| compound | case | theory | remark | quadrupole coupling C_Q of ²H [MHz] | field-gradient asymmetry η |
|---|---|---|---|---|---|
| amorphous multicomponent oxide with In, Ga and Zn cations in a mole ratio of 2:3:1 | H atom (of a hydroxyl; nearest O at 0.978 and 2.13 Å; its O has In at 2.23 Å (which has 4 O), In at 2.28 Å (6 O), In at 2.40 Å (6 O)) at an O vacancy holding two H (charge +2; as one H on metal and a hydroxyl; the missing O was bonded to 2 In and 1 Ga; nearest metals Ga at 1.8 Å, In at 2.1 Å, In at 2.5 Å, Ga at 2.9 Å and Zn at 3.1 Å) | LAK on r2SCAN geometries | such values missed their lab check, which had only other elements; a learned potential made the glass | 0.260 | 0.05 |
| non-crystalline In-Ga oxide of metal composition In:Ga = 3:1 | H atom (neighbours In at 1.84 Å (which has 5 O), In at 2.06 Å (5 O); nearest O at 2.44 and 2.75 Å) at interstitial H (charge -1; as H on metal; nearest metals In at 1.8 Å, In at 2.1 Å, In at 2.8 Å, In at 2.9 Å and In at 3.5 Å) | LAK on r2SCAN geometries | such values missed their lab check, which had only other elements; a learned potential made the glass; usually not the lowest form at this charge | 0.055 | 0.20 |
| amorphous In-Ga-Zn oxide (In:Ga:Zn = 3:2:1) | H atom (neighbours Ga at 1.71 Å (which has 4 O), In at 1.95 Å (5 O); nearest O at 2.44 and 2.73 Å; H at 2.10 Å) at an O vacancy holding two H (charge 0; as two H on metals; the missing O was bonded to 1 In and 2 Ga; nearest metals Ga at 2.1 Å, In at 2.1 Å, Ga at 2.4 Å, Ga at 3.2 Å and In at 3.7 Å) | HSE06 on r2SCAN geometries | such values missed their lab check, which had only other elements; a learned potential made the glass | 0.061 | 0.32 |
| Ga2O3 in the amorphous state | H atom (neighbours Ga at 1.51 Å (which has 3 O); nearest O at 2.25 and 2.46 Å) at interstitial H (charge -1; as H on metal; nearest metals Ga at 1.5 Å, Ga at 2.4 Å, Ga at 3.1 Å, Ga at 3.2 Å and Ga at 3.3 Å) | HSE06 on r2SCAN geometries | such values missed their lab check, which had only other elements; a learned potential made the glass; usually not the lowest form at this charge | 0.099 | 0.02 |
| non-crystalline In-Ga oxide of metal composition In:Ga = 1:2 | H atom (of a hydroxyl; nearest O at 1.003 and 1.65 Å; its O has Ga at 1.91 Å (which has 5 O), Ga at 2.07 Å (5 O), In at 2.31 Å (6 O)) at interstitial H (charge +1; as a hydroxyl; nearest metals Ga at 2.3 Å, Ga at 2.5 Å, Ga at 2.6 Å, In at 2.8 Å and In at 2.9 Å) | LAK on r2SCAN geometries | such values missed their lab check, which had only other elements; a learned potential made the glass | 0.178 | 0.02 |
| non-crystalline In-Ga oxide of metal composition In:Ga = 1:5 | H atom (neighbours Ga at 1.67 Å (which has 3 O), Ga at 1.76 Å (3 O); nearest O at 2.59 and 2.71 Å) at an O vacancy holding one H (charge +1; as H on metal; the missing O was bonded to 1 In and 2 Ga; nearest metals Ga at 1.6 Å, Ga at 2.0 Å, In at 2.5 Å, Ga at 3.3 Å and Ga at 3.6 Å) | DFT (r2SCAN) | such values missed their lab check, which had only other elements; a learned potential made the glass | 0.074 | 0.25 |
| amorphous multicomponent oxide with In, Ga and Zn cations in a mole ratio of 1:4:1 | H atom (of a hydroxyl; nearest O at 0.981 and 1.80 Å; its O has Ga at 2.00 Å (which has 5 O), Zn at 2.00 Å (4 O), Zn at 2.12 Å (4 O)) at interstitial H (charge -1; as a hydroxyl; nearest metals Zn at 2.4 Å, Ga at 2.5 Å, Zn at 2.6 Å, Ga at 2.6 Å and In at 3.1 Å) | DFT (r2SCAN) | such values missed their lab check, which had only other elements; a learned potential made the glass; metals trap two of the electrons, and in HSE06 such forms are almost never as stable as charge +1; includes a lasting rearrangement of the glass | 0.237 | 0.01 |
| amorphous Ga-Zn oxide (Ga:Zn = 5:1) | H atom (neighbours Ga at 1.55 Å (which has 4 O), Ga at 2.20 Å (3 O); nearest O at 2.56 and 2.61 Å) at an O vacancy holding one H (charge -1; as H on metal; the missing O was bonded to 3 Ga; nearest metals Ga at 1.9 Å, Ga at 2.0 Å, Ga at 2.5 Å, Ga at 2.9 Å and Zn at 3.0 Å) | DFT (r2SCAN) | such values missed their lab check, which had only other elements; a learned potential made the glass; metals trap two of the electrons; includes a lasting rearrangement of the glass | 0.081 | 0.07 |
| amorphous multicomponent oxide with In, Ga and Zn cations in a mole ratio of 1:3:6 | H atom (neighbours Zn at 1.67 Å (which has 3 O), In at 1.90 Å (3 O); nearest O at 2.52 and 2.60 Å) at an O vacancy with one H 2.4 Å away (charge -1; as H on metal; the missing O was bonded to 2 In, 1 Ga and 1 Zn; the metals nearest to the vacant site are In at 1.7 Å, Ga at 1.9 Å, Zn at 2.3 Å, In at 2.6 Å and Zn at 3.4 Å) | LAK on r2SCAN geometries | such values missed their lab check, which had only other elements; a learned potential made the glass; it may ionize in a larger cell; metals trap two of the electrons, and in HSE06 such forms are almost never as stable as charge +1 | 0.070 | 0.19 |
| amorphous multicomponent oxide with In, Ga and Zn cations in a mole ratio of 2:1:3 | H atom (of a hydroxyl; nearest O at 0.971 and 2.17 Å; its O has Zn at 1.94 Å (which has 4 O), Zn at 2.08 Å (4 O)) at an O vacancy holding two H (charge +2; as one H on metal and a hydroxyl; the missing O was bonded to 4 In; nearest metals In at 2.2 Å, In at 2.2 Å, In at 2.5 Å, Zn at 3.0 Å and In at 3.1 Å) | HSE06 on r2SCAN geometries | such values missed their lab check, which had only other elements; a learned potential made the glass; includes a lasting rearrangement of the glass | 0.284 | 0.04 |
| non-crystalline In-Zn oxide of metal composition In:Zn = 1:1 | H atom (neighbours In at 1.88 Å (which has 4 O), In at 1.98 Å (5 O); nearest O at 2.46 and 2.53 Å) at interstitial H (charge -1; as H on metal; nearest metals In at 1.9 Å, In at 2.0 Å, In at 2.6 Å, In at 3.2 Å and In at 3.5 Å) | HSE06 on r2SCAN geometries | such values missed their lab check, which had only other elements; a learned potential made the glass; usually not the lowest form at this charge | 0.038 | 0.60 |
| amorphous In-Ga-Zn oxide (In:Ga:Zn = 3:1:1) | H atom (of a hydroxyl; nearest O at 0.984 and 1.82 Å; its O has Ga at 2.07 Å (which has 5 O), Ga at 2.23 Å (6 O), In at 2.26 Å (6 O)) at interstitial H (charge -1; as a hydroxyl; nearest metals Ga at 2.5 Å, In at 2.7 Å, Ga at 2.7 Å, In at 2.9 Å and Ga at 3.1 Å) | LAK on r2SCAN geometries | such values missed their lab check, which had only other elements; a learned potential made the glass; it may ionize in a larger cell; metals trap two of the electrons, and in HSE06 such forms are almost never as stable as charge +1; includes a lasting rearrangement of the glass | 0.234 | 0.02 |
| non-crystalline In-Zn oxide of metal composition In:Zn = 1:2 | H atom (neighbours In at 1.92 Å (which has 5 O), In at 2.04 Å (5 O); nearest O at 2.55 and 2.70 Å) at interstitial H (charge -1; as H on metal; nearest metals In at 1.9 Å, In at 2.0 Å, Zn at 2.8 Å, In at 2.9 Å and Zn at 3.1 Å) | LAK on r2SCAN geometries | such values missed their lab check, which had only other elements; a learned potential made the glass; usually not the lowest form at this charge; the sign means little, as η is near 1 | -0.030 | 0.96 |
| amorphous Ga-Zn oxide (Ga:Zn = 1:5) | H atom (of a hydroxyl; nearest O at 0.968 and 2.20 Å; its O has Zn at 2.01 Å (which has 4 O), Zn at 2.03 Å (4 O), Zn at 2.07 Å (4 O)) at interstitial H (charge +1; as a hydroxyl; nearest metals Zn at 2.3 Å, Zn at 2.5 Å, Zn at 2.5 Å, Zn at 2.6 Å and Zn at 2.7 Å) | LAK on r2SCAN geometries | such values missed their lab check, which had only other elements; a learned potential made the glass | 0.292 | 0.02 |